## cubic MgZrPtPd(1 1 0) surface [F-43m], 11.4-Å-thick slab
HSE results
remark: doubtful
DOS near EF (about ±0.2 eV): 0.499 states/eV per atom

## L10 CoPt, titanium dopant on a platinum site (Ti_Pt), 1-in-16 replacement
r²SCAN+rVV10 results
remark: doubtful
DOS near EF (about ±0.4 eV): 0.837 states/eV per atom
DOS spin polarization near EF: -62.46 %
total spin moment ms of the cell: 36.05 μB
largest local spin magnetic moment μ_spin: 2.128 μB

## Ba2PdZn3Ga4 [P-4m2], neutral Ga-on-Zn antisite (4-fold site), 30-atom cell
r²SCAN results
mean outward relaxation of the nearest neighbours around the defect: 0.008 Å
max. displacement of host atoms: 0.025 Å

## tetragonal TiIr2Ga [P4/mmm]
r²SCAN+SOC results
DOS near EF (about ±0.4 eV): 0.482 states/eV per atom

## monoclinic Hf2CoSn(1 0 0) surface [P21/m], 16.3-Å-thick slab
HSEsol results
calculated Eg: 0.00 eV

## orthorhombic ScTi2NbC4 [Imma]
PET-OMAD-S (machine-learned potential) results
GH: 158.0 GPa
VRH Young's modulus: 386.7 GPa
maximum phonon frequency at Γ (simulation cell): 736.6 1/cm
VRH Poisson's ratio: 0.224
aggregate compressional wave velocity VP: 9.016 km/s
polycrystalline shear wave velocity: 5.377 km/s

## Na2UO3 [C2/m], (010) surface, 10.2 Å film
HISS results
net spin moment: 0.33 Bohr magnetons per atom

## monoclinic La4SnAsS2 [P2/m]
GGA-PBEsol results
DOS near EF (about ±0.4 eV): 0.404 states/eV per atom

## monoclinic germanium ditelluride(0 0 1) surface [C2/c], 14.4-Å-thick slab
r²SCAN results
mean nearest-neighbor separation: 2.606 Å
separation of the film's two opposite outermost atomic planes: 12.39 Å
shortest interatomic distance: 2.584 Å

## TaMoS3Se [P-3m1], neutral Ta-on-Mo antisite, 36-atom cell, from the pure elements
BEEF-vdW results
remark: doubtful: it includes the strain energy of another functional's geometry
defect formation enthalpy ΔHf: -0.69 eV

## tetragonal Zr3Nb3C2N4 [P4mm], tantalum dopant on a niobium site (Ta_Nb) (site 1 of 3), 1-in-12 replacement
GGA-PBEsol results
energy of substitution: 0.09 eV

## Pb2MgN6Ge6O6 [R-3]
MACE-MPA-0 (machine-learned potential) results
volume per atom: 16.8 Å3/atom

## NbMo3S3Se5 [Cm], Te substituting for Se (site 3 of 5), 1 in 10
HSE06+D3(BJ) results
DOS near EF (about ±0.4 eV): 0.163 states/eV per atom

## monoclinic Ta3MoAs3P [Cm]
PET-MAD-S 1.6 (machine-learned potential) results
lowest zone-center optical phonon frequency (negative if imaginary): 111.0 1/cm

## tetragonal AuAlS2 [P42/m]
HSE results
volume per atom: 29.9 Å3/atom

## Mo2N [Pmmn], neutral N vacancy, 24-atom cell
r²SCAN results
DOS near EF (about ±0.4 eV): 0.507 states/eV per atom